Simulation summary

| Compound | Space group | Theory | Computed band gap E$_{g}$ [eV] |
|---|---|---|---|
| Cs2HgF4 | I4/mmm | WC | 1.99 |
| tungsten trisulfide (WS$_{3}$) | No. 130 | hybrid DFT (HSE06) | 1.44 |
| Pb$_{2}$HfSnO$_{6}$ | No. 123 | DFT (PBEsol) | 2.41 |
| Ir$_{2}$Cl$_{3}$Br$_{3}$ | No. 6 | HSE03 | 2.26 |